First-principles data

compound	space group	method	remark	mixing energy relative to NaCl and NaF in the Fm-3m structure [meV atom⁻¹]
Na<sub>4</sub>Cl<sub>3</sub>F	No. 221	DFT (PBE)	doubtful: the cell and its end members may not have kept one structure	76.44